DFT results

Task: estimate the r2SCAN result for Ni4Al3Ge [R3].
Answer: formation energy -0.54 eV/atom